| Crystal | Symmetry | Method | Ionization energy (IE) calculated with a semilocal XC functional [eV] | Electron affinity at the semilocal level [eV] |
|---|---|---|---|---|
| Zn2PN3(100) surface | No. 36 | r2SCAN+rVV10 | 5.42 | 2.28 |